Simulation summary

Task: estimate the r2SCAN meta-GGA result for La3Mg4Pd4 (Immm, #71).
Answer: number of electrons in occupied 5d states per La atom 2.3, EF-referenced center of mass of the occupied La 5d partial DOS -2.11 eV, number of electrons in occupied 4f states per La atom 0.2, EF-referenced center of mass of the occupied La 4f partial DOS -1.85 eV, number of electrons in occupied 4d states per Pd atom 9.4 and EF-referenced center of mass of the occupied Pd 4d partial DOS -3.29 eV

Q: What does r2SCAN meta-GGA give for K3ErSb2O6 (P-3m1)?
A: The number of electrons in occupied 5p states per Sb atom is 1.8, the barycentre of the filled part of the Sb 5p band referenced to the valence band edge Ev is -3.09 eV, the number of electrons in occupied 2p states per O atom is 5.1 and the barycentre of the filled part of the O 2p band referenced to the valence band edge Ev is -2.08 eV.

Task: estimate the r2SCAN meta-GGA result for SrScIn4O8 (R3m).
Answer: number of electrons in occupied 3d states per Sc atom 1.1, EF-referenced center of mass of the occupied Sc 3d partial DOS -5.48 eV, number of electrons in occupied 5s states per In atom 0.7, EF-referenced center of mass of the occupied In 5s partial DOS -6.99 eV, number of electrons in occupied 5p states per In atom 0.7 and EF-referenced center of mass of the occupied In 5p partial DOS -5.75 eV

Task: estimate the r2SCAN meta-GGA result for Ce2PtGa (Amm2, #38).
Answer: number of electrons in occupied 4s states per Ga atom 1.2, EF-referenced center of mass of the occupied Ga 4s partial DOS -6.13 eV, number of electrons in occupied 4p states per Ga atom 2.1 and EF-referenced center of mass of the occupied Ga 4p partial DOS -1.68 eV

Q: What does r2SCAN meta-GGA give for LiYbPd2Sn4 (Amm2)?
A: The number of electrons in occupied 5s states per Sn atom is 1.4, the EF-referenced center of mass of the occupied Sn 5s partial DOS is -7.55 eV, the number of electrons in occupied 5p states per Sn atom is 2.7 and the EF-referenced center of mass of the occupied Sn 5p partial DOS is -3.20 eV.

Q: What does r²SCAN+U give for Tb2Cu(SO4)2(OH)4 (P21/c, #14)?
A: The number of electrons in occupied 3p states per S atom is 1.2, the barycentre of the filled part of the S 3p band referenced to the valence band edge Ev is -6.94 eV, the number of electrons in occupied 2p states per O atom is 4.9 and the barycentre of the filled part of the O 2p band referenced to the valence band edge Ev is -3.49 eV.

Q: What does r²SCAN+rVV10 give for C6H5O3N (P21, #4)?
A: The number of electrons in occupied 2p states per N atom is 3.5 and the barycentre of the filled part of the N 2p band referenced to the valence band edge Ev is -6.72 eV.

Q: What does r²SCAN+rVV10 give for AlSCl (C2/m)?
A: The number of electrons in occupied 3p states per Al atom is 1.5, the number of electrons in occupied 3p states per S atom is 4.7, the barycentre of the filled part of the S 3p band referenced to the valence band edge Ev is -1.94 eV, the number of electrons in occupied 3p states per Cl atom is 5.4 and the barycentre of the filled part of the Cl 3p band referenced to the valence band edge Ev is -1.79 eV.

Q: What does r2SCAN meta-GGA give for FeNiRhIr (Pmm2, #25)?
A: The number of electrons in occupied 5d states per Ir atom is 8.0 and the EF-referenced center of mass of the occupied Ir 5d partial DOS is -3.42 eV.

Q: What does r²SCAN+U give for CrSnSbO6 (P-31c, #163)?
A: The number of electrons in occupied 5s states per Sb atom is 0.7, the barycentre of the filled part of the Sb 5s band referenced to the valence band edge Ev is -8.79 eV, the number of electrons in occupied 5p states per Sb atom is 1.0, the barycentre of the filled part of the Sb 5p band referenced to the valence band edge Ev is -5.56 eV, the number of electrons in occupied 2p states per O atom is 5.0 and the barycentre of the filled part of the O 2p band referenced to the valence band edge Ev is -3.46 eV.

Q: What does r2SCAN meta-GGA give for Nb3Sb3O13 (Cm, #8)?
A: The number of electrons in occupied 2p states per O atom is 4.9 and the barycentre of the filled part of the O 2p band referenced to the valence band edge Ev is -2.60 eV.

Q: What does r2SCAN meta-GGA give for Pd7AuGa2 (I4/mmm, #139)?
A: The number of electrons in occupied 4d states per Pd atom is 9.4, the EF-referenced center of mass of the occupied Pd 4d partial DOS is -2.47 eV, the number of electrons in occupied 5d states per Au atom is 9.7, the EF-referenced center of mass of the occupied Au 5d partial DOS is -3.99 eV, the number of electrons in occupied 4s states per Ga atom is 1.2 and the EF-referenced center of mass of the occupied Ga 4s partial DOS is -6.92 eV.

Q: What does r2SCAN meta-GGA give for BaUTeO6 (P-31c, #163)?
A: The number of electrons in occupied 5p states per Ba atom is 5.9, the barycentre of the filled part of the Ba 5p band referenced to the valence band edge Ev is -11.14 eV, the number of electrons in occupied 6d states per U atom is 1.7, the barycentre of the filled part of the U 6d band referenced to the valence band edge Ev is -3.85 eV, the number of electrons in occupied 5f states per U atom is 2.5 and the barycentre of the filled part of the U 5f band referenced to the valence band edge Ev is -2.15 eV.

Q: What does r²SCAN+rVV10 give for CaSn5Cl12 (C2/m, #12)?
A: The number of electrons in occupied 5s states per Sn atom is 2.0, the barycentre of the filled part of the Sn 5s band referenced to the valence band edge Ev is -4.59 eV, the number of electrons in occupied 5p states per Sn atom is 1.3, the number of electrons in occupied 3p states per Cl atom is 5.5 and the barycentre of the filled part of the Cl 3p band referenced to the valence band edge Ev is -2.70 eV.

Q: What does r²SCAN+rVV10 give for C4H32Ca3O26P2 (P-1, #2)?
A: The number of electrons in occupied 2p states per O atom is 5.0 and the barycentre of the filled part of the O 2p band referenced to the valence band edge Ev is -3.28 eV.

Task: estimate the r²SCAN+rVV10 result for C3H8NO6PZn (P21/c, #14).
Answer: number of electrons in occupied 2p states per C atom 2.6, barycentre of the filled part of the C 2p band referenced to the valence band edge Ev -4.31 eV, number of electrons in occupied 3p states per P atom 1.1, barycentre of the filled part of the P 3p band referenced to the valence band edge Ev -5.27 eV, number of electrons in occupied 2p states per O atom 5.0 and barycentre of the filled part of the O 2p band referenced to the valence band edge Ev -2.89 eV

Task: estimate the r2SCAN meta-GGA result for Bi2SnF8 (C2/m, #12).
Answer: number of electrons in occupied 6s states per Bi atom 1.9, barycentre of the filled part of the Bi 6s band referenced to the valence band edge Ev -7.40 eV, number of electrons in occupied 6p states per Bi atom 0.9, barycentre of the filled part of the Bi 6p band referenced to the valence band edge Ev -4.37 eV, number of electrons in occupied 5s states per Sn atom 1.9 and barycentre of the filled part of the Sn 5s band referenced to the valence band edge Ev -3.01 eV

Q: What does r2SCAN meta-GGA give for Ta6CoAs2 (P-62m, #189)?
A: The number of electrons in occupied 4p states per As atom is 3.6 and the EF-referenced center of mass of the occupied As 4p partial DOS is -5.42 eV.

Q: What does r2SCAN meta-GGA give for Y2RhPt3Ge4 (P-4m2)?
A: The number of electrons in occupied 4s states per Ge atom is 1.4, the EF-referenced center of mass of the occupied Ge 4s partial DOS is -9.49 eV, the number of electrons in occupied 4p states per Ge atom is 2.9 and the EF-referenced center of mass of the occupied Ge 4p partial DOS is -4.18 eV.

Q: What does r2SCAN meta-GGA give for Sc2Zr3Sb3 (P63/mcm, #193)?
A: The number of electrons in occupied 5p states per Sb atom is 3.7 and the EF-referenced center of mass of the occupied Sb 5p partial DOS is -3.87 eV.

Q: What does r2SCAN meta-GGA give for Tl3Cr2HfS6 (C2/m)?
A: The number of electrons in occupied 3p states per S atom is 4.7 and the EF-referenced center of mass of the occupied S 3p partial DOS is -3.62 eV.

Task: estimate the r2SCAN meta-GGA result for BaNi4As2 (Cmmm, #65).
Answer: number of electrons in occupied 4p states per As atom 4.2 and EF-referenced center of mass of the occupied As 4p partial DOS -3.90 eV

Task: estimate the r2SCAN meta-GGA result for PdAu5Sn8 (I-4).
Answer: number of electrons in occupied 5p states per Sn atom 2.4 and EF-referenced center of mass of the occupied Sn 5p partial DOS -3.54 eV

Task: estimate the r²SCAN+rVV10 result for Fr3KH4 (Cmmm, #65).
Answer: number of electrons in occupied 3p states per K atom 6.0, barycentre of the filled part of the K 3p band referenced to the valence band edge Ev -13.84 eV, number of electrons in occupied 1s states per H atom 1.6 and barycentre of the filled part of the H 1s band referenced to the valence band edge Ev -0.84 eV

Task: estimate the r2SCAN meta-GGA result for Y3Cu3Si (C2/m, #12).
Answer: number of electrons in occupied 4d states per Y atom 2.1, EF-referenced center of mass of the occupied Y 4d partial DOS -2.04 eV, number of electrons in occupied 3d states per Cu atom 9.7, EF-referenced center of mass of the occupied Cu 3d partial DOS -3.40 eV, number of electrons in occupied 3p states per Si atom 3.4 and EF-referenced center of mass of the occupied Si 3p partial DOS -2.86 eV

Q: What does r2SCAN meta-GGA give for Ba8Sb (I4/mmm, #139)?
A: The number of electrons in occupied 5p states per Ba atom is 6.0, the EF-referenced center of mass of the occupied Ba 5p partial DOS is -14.75 eV, the number of electrons in occupied 5s states per Sb atom is 1.9, the EF-referenced center of mass of the occupied Sb 5s partial DOS is -8.88 eV, the number of electrons in occupied 5p states per Sb atom is 4.9 and the EF-referenced center of mass of the occupied Sb 5p partial DOS is -2.13 eV.

Task: estimate the r2SCAN meta-GGA result for PbAcO2F (P21/m, #11).
Answer: number of electrons in occupied 5f states per Ac atom 0.4, barycentre of the filled part of the Ac 5f band referenced to the valence band edge Ev -2.72 eV, number of electrons in occupied 2p states per O atom 4.8, barycentre of the filled part of the O 2p band referenced to the valence band edge Ev -1.93 eV, number of electrons in occupied 2p states per F atom 5.5 and barycentre of the filled part of the F 2p band referenced to the valence band edge Ev -4.47 eV

Q: What does r2SCAN meta-GGA give for Mg2Ni3In (P63/mmc, #194)?
A: The number of electrons in occupied 3d states per Ni atom is 9.0, the EF-referenced center of mass of the occupied Ni 3d partial DOS is -1.63 eV, the number of electrons in occupied 5s states per In atom is 1.4, the EF-referenced center of mass of the occupied In 5s partial DOS is -6.44 eV, the number of electrons in occupied 5p states per In atom is 2.9 and the EF-referenced center of mass of the occupied In 5p partial DOS is -3.49 eV.

Q: What does r2SCAN meta-GGA give for BaSnGeO5 (C2/c, #15)?
A: The number of electrons in occupied 4s states per Ge atom is 0.5, the barycentre of the filled part of the Ge 4s band referenced to the valence band edge Ev is -6.82 eV, the number of electrons in occupied 4p states per Ge atom is 1.0, the barycentre of the filled part of the Ge 4p band referenced to the valence band edge Ev is -3.61 eV, the number of electrons in occupied 2p states per O atom is 5.1 and the barycentre of the filled part of the O 2p band referenced to the valence band edge Ev is -1.89 eV.

Q: What does r2SCAN meta-GGA give for tetragonal dichromium boride?
A: The number of electrons in occupied 3d states per Cr atom is 5.1, the EF-referenced center of mass of the occupied Cr 3d partial DOS is -2.49 eV, the number of electrons in occupied 2p states per B atom is 2.6 and the EF-referenced center of mass of the occupied B 2p partial DOS is -4.46 eV.

Task: estimate the r²SCAN+rVV10 result for C8H6CuN8 (C2/c, #15).
Answer: number of electrons in occupied 3d states per Cu atom 9.2, barycentre of the filled part of the Cu 3d band referenced to the valence band edge Ev -2.12 eV, number of electrons in occupied 2p states per C atom 2.5, barycentre of the filled part of the C 2p band referenced to the valence band edge Ev -5.55 eV, number of electrons in occupied 2p states per N atom 3.8 and barycentre of the filled part of the N 2p band referenced to the valence band edge Ev -4.39 eV

Task: estimate the r2SCAN meta-GGA result for SrSO4 (strontium sulfate) (Cmcm, #63).
Answer: number of electrons in occupied 3p states per S atom 1.2, barycentre of the filled part of the S 3p band referenced to the valence band edge Ev -5.90 eV, number of electrons in occupied 2p states per O atom 4.9 and barycentre of the filled part of the O 2p band referenced to the valence band edge Ev -2.59 eV